At the DFT-r2SCAN level, an O atom (bonded to 1 In and 2 Zn; to 1 In and 3 Zn without the defect; 3.55 Å from the defect) at an O vacancy holding two H (charge +2; as one H on metal and a hydroxyl; the missing O was bonded to 2 In, 1 Ga and 1 Zn; nearest metals Ga at 1.7 Å, Zn at 2.2 Å, In at 2.3 Å, In at 2.3 Å and In at 3.7 Å) in a-InGaZnO<sub>4</sub> (cooling rate 270 K/ps) (remark: not checked against measurements; a learned potential made the glass; without the cell's charged background, about 0.2 eV higher per unit of positive charge; with the core hole its sign may differ) shows an initial-state contribution to the O 1s binding energy shift from the average over O atoms in the defect-free film of -0.19 eV and an initial-state O 1s core-level shift (CLS) from the same atom's binding energy in the pristine structure of -0.23 eV.